Simulation summary

compound, symmetry, system, theory, calculated smallest direct gap [eV]
Nb₂O₂F₃, C2/c, "(001)-oriented surface, slab thickness = 10.7 Å", DFT-HSE06, 1.084